Calculated properties

crystal	symmetry	case	method	remark	result	experiment
hexagonal InGaO3	-	neutral vacant In site, 30-atom cell, from the pure elements	PBE+D3(BJ)	doubtful: it includes the strain energy of another functional's geometry	formation energy 9.3 eV	-
F1 Li2 O2 V1	-	thin film exposing the (100) face, about 9 Å thick (on the ordered crystal's own axes), with Fe for the outermost V	DFT-PBEsol	-	net magnetic moment 0.3 μB per atom	-
As1 Be1 P1 Pb1	R3m, #160	-	PET-OMAD-S (machine-learned potential)	-	volume 22 Å³ per atom	-
Fe6 Ir2 Ni3 Ru1	Cmmm, #65	-	DFT-r2SCAN	doubtful: it includes the strain energy of another functional's geometry	energy of mixing from RuFe2Ni and IrFe2Ni in the P4/mmm structure 5.211 meV/atom	-
Al2 As1 Eu1 Ga1	P3m1, #156	-	MACE-MPA-0 (machine-learned potential)	-	volume 23 Å³ per atom	-
ordered Ga0.5Al0.5As0.5Sb0.5	P3m1, #156	In atom occupying an Al lattice site, 1 in 9	DFT-PBE	-	lattice constant a 4.250 Å; lattice constant c 6.988 Å; mean distance from the doped site to its 4 nearest neighbours 2.736 Å; change in volume per atom 1.104 %	-
ordered Ga0.25Al0.75P0.25As0.75 (010) surface	Cm, #8	4.0 Å film	DFT-r2SCAN	-	electron affinity 3.7 eV	-
L12 TiCo3 (111) surface	-	10.2 Å film	DFT-r2SCAN	doubtful	net magnetic moment 0.8 μB per atom	-
Mo1 Rh1 (11-20) surface	P-6m2, #187	4.1 Å film	DFT-PBEsol	-	surface energy 2.9 J/m²	-
As1 O6 Pb1 Sb1	P312, #149	-	DFT-PBE	-	bulk modulus 103 GPa	-
Ti2 W3 (100) surface	C2/m, #12	6.4 Å film	DFT-PBEsol	-	work function 4.4 eV	-
Sb4Se3Te3	-	sheet	GLLB-SC	doubtful: a label or description may not fit the structure that was computed	computed band gap 0.9 eV	-
Pb1 Te3 Ti1	R3m, #160	nanosheet, 1 layer	rev-vdW-DF2	-	work function 5.1 eV	-
ε-Ti2N	P4_2/mnm, #136	neutral native N interstitial, 24-atom cell	DFT-PBEsol	-	density of states within about 0.4 eV of the Fermi level 0.478 states/eV per atom	-
Bi1 Sb1 Se1 Te2	C2/m, #12	nanosheet, 1 layer	HSE06@PBE	-	computed smallest direct gap 1.463 eV	-
Au	Im-3m, #229	neutral O interstitial defect, 32-atom cell	DFT-PBE	-	largest shift of a host atom 0.359 Å	-
ordered Cd0.5Zn0.5Se (010) surface	Pmc2_1, #26	21.6 Å film	Stillinger-Weber (force field)	-	surface energy 0.7 J/m²	-
orthorhombic CoTe2	Pnnm	(010) surface, 15.7 Å film	DFT-PBE	-	surface energy 0.3 J/m²	-
cubic In2Ge2O7	-	Mg atom occupying an In lattice site, 1 in 8	DFT-PBE	-	largest spin moment on one atom 0.048 μB	-
zinc-blende GaP	F-43m, #216	-	DFT-PBEsol	-	bulk modulus 85 GPa	bulk modulus = 88.8 GPa (single crystal, 300 K, from single-crystal elastic constants)
NiSb2	Pnnm	(010) surface, 15.9 Å film	DFT (LDA)	-	surface energy 1.1 J/m²	-
AuIn	P4/mmm	(110) surface, 10.7 Å film	PBE+rVV10L	-	computed band gap 0.0 eV	bulk AuIn (phase not stated): band gap = 0 eV (a metal, no gap)
In1 N4 Sc2 Y1	R3m, #160	neutral vacant Y site, 32-atom cell, from the pure elements	DFT (LDA)	doubtful: it includes the strain energy of another functional's geometry	formation energy 8.9 eV	-
ScAgGe	P-62m	(10-10) surface, 3.9 Å film	DFT-PBE	-	work function 3.8 eV	-